DFT results

NaBaZrTaO6 (space group F-43m); LDA (remark: without LO-TO splitting); ω_max(Γ) 894 cm⁻¹
Ba₂TiPbO₆ (space group #123); MACE-MPA-0 (machine-learned potential); bulk modulus B0 132 GPa